At the WC level, tetragonal W₂B (ditungsten boride) (I4/mcm) (+1.5% biaxial strain in the (110) plane) shows an electronic density of states near the Fermi level (within about 0.2 eV) of 0.578 states/eV per atom.
At the PBEsol level, trigonal In₂AgAuCu (P3m1) shows an electronic density of states near the Fermi level (within about 0.2 eV) of 0.267 states/eV per atom.
At the r²SCAN level, triclinic CdCuAgGeSeS₃ (P1) shows a me* of 0.11 m₀.
At the HSE06 level, tetragonal CdBeGe₂As₄ (I-4) shows a lowest Γ-point phonon frequency excluding acoustic modes (imaginary reported as negative) of 72.83 cm-1.